Computed values

Formula & Case & Method & Remark & NQCC C_Q for ¹⁷O [MHz] \\
\hline
amorphous InGaZnO$_{4}$ generated with a cooling rate of 270 K/ps & O atom (bonded to 1 Ga and 2 Zn; 3.35 Å from the defect) at an O vacancy (charge +2; the missing O was bonded to 2 In and 1 Ga; nearest metals Ga at 2.1 Å, In at 2.4 Å, In at 2.8 Å, Ga at 3.5 Å and In at 3.8 Å) & LAK on r2SCAN geometries & such values missed their lab check; a learned potential made the glass; includes a lasting rearrangement of the glass; the sign means little, as η is near 1 & -4.87 \\